First-principles data

transition-state theory on rev-vdW-DF2//r2SCAN+rVV10 predicts that the reaction O-H* + InCp → O-In* + CpH (InCp = (cyclopentadienyl)indium) at a full inhibitor layer of (dimethylamino)trimethylsilane (bound by SiMe3(NMe2) + H* → SiC3H9* + C2H7N; 2.5 per nm²), less one molecule per cell, on a-HfO$_{2}$ with a surface OH coverage of 6.7 per nm² (1.19 nm² periodic slab, gas held at 10 Pa) (remark: not checked against measurements; one patch of a glass that a learned potential made; with estimated vibrations) has a log10 of the net rate per site in s⁻¹ at 150 °C, ignoring competing reactions of -0.4, a log10 of the net rate per site in s⁻¹ at 250 °C, ignoring competing reactions of -0.2 and a log10 of the net rate per site in s⁻¹ at 350 °C, ignoring competing reactions of -0.1.
transition-state theory on optB88-vdW//r2SCAN+rVV10 gives the reaction Mo(cht)(CO)3 → Mo(cht)(CO)2* + CO* (Mo(cht)(CO)3 = tricarbonyl(cycloheptatriene)molybdenum) at a full inhibitor layer of ethanol (bound by EtOH → C2H5O* + ½ H2; 6.7 per nm²), less one molecule per cell, on clean W(110) (1.48 nm² periodic slab, gas held at 10 Pa) (remark: not checked against measurements; a higher saddle may lie on the way; a spectator ligand has slipped on or left its metal; from a constrained structure, not a true saddle; the reference layer relaxed to a lower form; with estimated vibrations) a log10 of the net rate per site in s⁻¹ at 150 °C, ignoring competing reactions of -26.0, a log10 of the net rate per site in s⁻¹ at 250 °C, ignoring competing reactions of -21.9 and a log10 of the net rate per site in s⁻¹ at 350 °C, ignoring competing reactions of -19.0.
transition-state theory on ωB97M-V//r2SCAN+rVV10 gives the reaction RuCpEt(CO)2 → Ru(C5H5)Et(CO)* + CO (RuCpEt(CO)2 = dicarbonyl(cyclopentadienyl)(ethyl)ruthenium) at a full inhibitor layer of bis(dimethylamino)dimethylsilane (bound by SiMe2(NMe2)2 + H* → SiC4H12N* + C2H7N; 2.1 per nm²), less one molecule per cell, on amorphous SiO2 with 4.1 OH per nm² (1.45 nm² cell, gas at 10 Pa) (remark: not checked against measurements; a product has no bond to the surface, and might desorb; from a constrained structure, not a true saddle; one patch of a glass that a learned potential made; the reference layer relaxed to a lower form; the slab has a lower form; with estimated vibrations) a log10 of the net rate per site in s⁻¹ at 150 °C, ignoring competing reactions of -17.8, a log10 of the net rate per site in s⁻¹ at 250 °C, ignoring competing reactions of -14.6 and a log10 of the net rate per site in s⁻¹ at 350 °C, ignoring competing reactions of -12.4.
transition-state theory on r2SCAN+rVV10 gives the reaction Ru(EtCp)2 → C14H17Ru* + H* (by C-H scission; Ru(EtCp)2 = bis(ethylcyclopentadienyl)ruthenium) at a full inhibitor layer of acetone (bound by acetone → C3H5O* + ½ H2; 4.4 per nm²), less one molecule per cell, on bare Ru(0001) (1.57 nm² cell, gas at 10 Pa) (remark: not checked against measurements; an unconfirmed saddle; assumes that the H is carried off; the inhibitors move aside, over an unknown barrier; with estimated vibrations) a log10 of the net rate per site in s⁻¹ at 150 °C, ignoring competing reactions of 3.9, a log10 of the net rate per site in s⁻¹ at 250 °C, ignoring competing reactions of 3.1 and a log10 of the net rate per site in s⁻¹ at 350 °C, ignoring competing reactions of 2.4.